Computed values

compound & space group & functional & result \\
\hline
SrRu$_2$Al$_{10}$ & Cmcm & r²SCAN & Bader volume averaged over Sr sites 17.0 Å³; Bader volume averaged over Ru sites 36.2 Å³; Bader volume averaged over Al sites 12.6 Å³ \\
BaCa$_2$Ag$_9$ & R-3m & r²SCAN & Bader volume averaged over Ba sites 26.6 Å³; Bader volume averaged over Ca sites 15.4 Å³; Bader volume averaged over Ag sites 23.3 Å³ \\
SrPt2ZnAl & I-4m2 & r²SCAN & Bader volume averaged over Sr sites 17.8 Å³; Bader volume averaged over Pt sites 29.7 Å³; Bader volume averaged over Zn sites 13.8 Å³; Bader volume averaged over Al sites 7.8 Å³ \\
Rb$_3$PtP$_2$ & C2/c & r2SCAN+rVV10 & Bader volume averaged over Rb sites 29.6 Å³; Bader volume averaged over Pt sites 37.6 Å³; Bader volume averaged over P sites 30.1 Å³ \\
KTlMn$_2$Cl$_6$ & C2/c & r2SCAN+U+rVV10 & Bader volume averaged over K sites 20.1 Å³; Bader volume averaged over Tl sites 32.5 Å³; Bader volume averaged over Mn sites 14.0 Å³; Bader volume averaged over Cl sites 34.3 Å³ \\
C$_7$H$_4$BrF$_2$NO & P2$_1$2$_1$2$_1$ & r2SCAN+rVV10 & Bader volume averaged over C sites 9.1 Å³; Bader volume averaged over H sites 5.0 Å³; Bader volume averaged over O sites 17.1 Å³; Bader volume averaged over N sites 13.4 Å³; Bader volume averaged over Br sites 35.7 Å³; Bader volume averaged over F sites 15.3 Å³ \\
PdAg$_{14}$Au & Amm2 & r²SCAN & Bader volume averaged over Pd sites 17.4 Å³; Bader volume averaged over Ag sites 16.9 Å³; Bader volume averaged over Au sites 19.5 Å³ \\
CaYAl$_3$O$_7$ & P2$_1$ & r²SCAN & Bader volume averaged over Ca sites 12.7 Å³; Bader volume averaged over Y sites 12.8 Å³; Bader volume averaged over Al sites 3.4 Å³; Bader volume averaged over O sites 16.2 Å³ \\
Sr$_3$Pt$_3$Zn & Cmcm & r²SCAN & Bader volume averaged over Sr sites 19.8 Å³; Bader volume averaged over Pt sites 31.0 Å³; Bader volume averaged over Zn sites 19.3 Å³ \\
Na$_2$(O$_2$)Cl & C2/m & r²SCAN & Bader volume averaged over Na sites 8.9 Å³; Bader volume averaged over Cl sites 35.1 Å³; Bader volume averaged over O sites 16.0 Å³ \\
Fe$_2$Se$_3$ & C2/m & r²SCAN & Bader volume averaged over Fe sites 11.0 Å³; Bader volume averaged over Se sites 25.6 Å³ \\
Li$_6$CuF$_{12}$ & R-3 & r²SCAN & Bader volume averaged over Li sites 3.0 Å³; Bader volume averaged over Cu sites 6.0 Å³; Bader volume averaged over F sites 13.7 Å³ \\
La$_4$As$_2$S$_9$ & Pbcn & r2SCAN+rVV10 & Bader volume averaged over La sites 20.8 Å³; Bader volume averaged over As sites 19.1 Å³; Bader volume averaged over S sites 28.3 Å³ \\
C$_{13}$H$_{13}$ClCuN$_2$O$_2$ & P-1 & r2SCAN+rVV10 & Bader volume averaged over N sites 11.7 Å³; Bader volume averaged over H sites 6.0 Å³; Bader volume averaged over Cu sites 11.9 Å³; Bader volume averaged over C sites 9.7 Å³; Bader volume averaged over O sites 15.3 Å³; Bader volume averaged over Cl sites 33.1 Å³ \\
Li$_5$InCl$_8$ & F-43m & r²SCAN & Bader volume averaged over Li sites 3.7 Å³; Bader volume averaged over In sites 17.5 Å³; Bader volume averaged over Cl sites 32.2 Å³ \\
Y$_3$PtGa$_5$ & P-62m & r²SCAN & Bader volume averaged over Y sites 15.8 Å³; Bader volume averaged over Pt sites 25.5 Å³; Bader volume averaged over Ga sites 20.9 Å³ \\
Sr$_3$Ni$_2$Cu$_2$Sb$_4$ & P-3m1 & r2SCAN+rVV10 & Bader volume averaged over Sr sites 19.7 Å³; Bader volume averaged over Ni sites 18.2 Å³; Bader volume averaged over Cu sites 19.8 Å³; Bader volume averaged over Sb sites 33.8 Å³ \\
Rb$_2$TlInSe$_4$ & I-4 & r2SCAN+rVV10 & Bader volume averaged over Rb sites 29.7 Å³; Bader volume averaged over Tl sites 26.5 Å³; Bader volume averaged over In sites 21.6 Å³; Bader volume averaged over Se sites 40.2 Å³ \\
C$_4$H$_{12}$Cu$_2$F$_4$N$_2$O$_4$ & C2/c & r2SCAN+rVV10 & Bader volume averaged over N sites 14.1 Å³; Bader volume averaged over H sites 2.9 Å³; Bader volume averaged over Cu sites 9.3 Å³; Bader volume averaged over C sites 10.3 Å³; Bader volume averaged over O sites 16.1 Å³; Bader volume averaged over F sites 14.7 Å³ \\
Ba$_4$GaI$_2$Br & P2/m & r2SCAN+rVV10 & Bader volume averaged over Ba sites 32.4 Å³; Bader volume averaged over Ga sites 52.7 Å³; Bader volume averaged over I sites 53.2 Å³; Bader volume averaged over Br sites 40.8 Å³ \\
FeTiTe2 & Pmna & r2SCAN+rVV10 & Bader volume averaged over Fe sites 13.3 Å³; Bader volume averaged over Ti sites 11.5 Å³; Bader volume averaged over Te sites 35.9 Å³ \\
Cu6Zn3As4S12 & R3 & r²SCAN & Bader volume averaged over Cu sites 13.6 Å³; Bader volume averaged over Zn sites 13.2 Å³; Bader volume averaged over As sites 19.5 Å³; Bader volume averaged over S sites 23.1 Å³ \\
C$_{11}$H$_8$Br$_2$ & P-1 & r2SCAN+rVV10 & Bader volume averaged over C sites 10.2 Å³; Bader volume averaged over H sites 6.7 Å³; Bader volume averaged over Br sites 34.6 Å³ \\
ordered Mg$_{0.5}$Zn$_{0.5}$In & P4/mmm & r²SCAN & Bader volume averaged over Mg sites 7.2 Å³; Bader volume averaged over Zn sites 21.7 Å³; Bader volume averaged over In sites 27.9 Å³ \\